compound; symmetry; theory; computed band gap Eg [eV]; experiment
KMoO3F; P21/m; HSE06; 4.88; -
NbSe2Cl2; C2/m; HSE06; 1.62; -
MgAl2Te4; R-3m; HSE06; 1.43; -
Au2Se (gold selenide); P4/nmm; r2SCAN+rVV10; 0.00; -
LiSr2AgSb2 (lithium strontium silver antimonide); P-6m2; HSE06; 0.86; -
Zn4SI6; R3; HSE06; 3.47; -
CaBr2O4; Fddd; HSE06; 2.93; -
Rb2LuInF6 (rubidium lutetium indium fluoride); R-3; HSE06; 4.67; -
CsBr2Cl (caesium dibromochloride); Pnma; HSE06; 3.51; -
Sr3Ag2O6 (strontium silver oxide); Pmmm; r2SCAN; 1.38; -
ZrAl3-type MgPd3; -; r2SCAN; 0.00; -
Ba2PdO3 (barium palladium oxide); Immm; r2SCAN; 0.29; -
CuCl; I41/amd; HSE06; 2.97; CuCl (F-43m): band gap 3.3 eV
PtTl2 intermetallic; I4/mcm; r2SCAN; 0.00; band gap 0 eV (C16, a metal, no gap)
ScF3 (scandium(III) fluoride); Pm-3m; HSE06; 8.80; -
Sr(N3)Cl; P2_1/m; HSE06; 5.57; -
Zr7Zn intermetallic; Fmm2; PBEsol; 0.00; -
GaSbO4; P-421m; r2SCAN; 1.90; -
Sr(HF)2(HF2)F; Pcca; HSE06; 9.80; -
KBi2VO6 (potassium bismuth vanadium oxide); R3; HSE06; 2.69; -
Ca2YO3 (calcium yttrium oxide); C2/m; r2SCAN; 0.00; -
SrPtI6 (strontium platinum iodide); C2/c; r2SCAN+rVV10; 1.06; -
PbBrCl3; C2/m; HSE06; 3.19; -
LiBiOS; P4/nmm; r2SCAN+D4; 1.08; -
NbMoO5Cl; Cm; r2SCAN+rVV10; 2.24; -
orthorhombic MgSiN2; Pna21; HSE06; 5.53; band gap 5.6 eV (X-ray emission and absorption)
BaAl2O4 (barium aluminum oxide); R3; r2SCAN; 4.63; BaAl2O4 (P63): band gap 5.8 eV (approximate)
Ca2SnO4; Pbam; HSE06; 4.53; band gap 5.05 eV
SnCl2·H2O; P212121; HSE06; 4.24; -
Na3LiW2O8 (sodium lithium tungsten oxide); P1; r2SCAN+rVV10; 4.30; -
Na3HSe; Pm-3m; r2SCAN; 3.58; -
Ag2SeI6; C2/m; HSE06 with spin-orbit coupling; 1.08; -